Computed values

| Compound | Space group | Theory | Result | experiment |
|---|---|---|---|---|
| potassium manganese iodide K2MnI4 | P21/m | r²SCAN+U+rVV10 | ρ_calc 3.70 g/cm^3; decomposition energy (negative if stable) 17 meV per atom | - |
| CsNb2Cl7 | Fdd2 | r²SCAN+rVV10 | ρ_calc 3.61 g/cm^3; decomposition energy (negative if stable) 83 meV per atom; crystal binding energy relative to isolated atoms 4.10 eV atom⁻¹ | - |
| LaMg2RuO6 | P21 | DFT (r2SCAN) | ρ_calc 5.60 g/cm^3; crystal binding energy relative to isolated atoms 5.57 eV atom⁻¹ | - |
| TlBiGeS4 | P21/c | r²SCAN+rVV10 | ρ_calc 5.72 g/cm^3; decomposition energy (negative if stable) -6 meV per atom; crystal binding energy relative to isolated atoms 3.52 eV atom⁻¹ | - |
| sodium beryllium hydride NaBeH3 | P212121 | DFT (r2SCAN) | ρ_calc 1.15 g/cm^3; decomposition energy (negative if stable) -24 meV per atom; crystal binding energy relative to isolated atoms 2.64 eV atom⁻¹ | - |
| YbMg2B6 | P6/mmm | DFT (r2SCAN) | ρ_calc 5.19 g/cm^3; decomposition energy (negative if stable) 115 meV per atom; crystal binding energy relative to isolated atoms 5.00 eV atom⁻¹; D(EF) 0.55 per eV per atom | - |
| alpha-gadolinium sesquisulfide | - | r²SCAN+rVV10 | ρ_calc 6.21 g/cm^3; decomposition energy (negative if stable) -48 meV per atom; crystal binding energy relative to isolated atoms 5.95 eV atom⁻¹ | density 6.15 g/cm³ (orthorhombic) |
| 9R-CsCoF3 | - | DFT (r2SCAN) | ρ_calc 5.00 g/cm^3; crystal binding energy relative to isolated atoms 4.19 eV atom⁻¹ | - |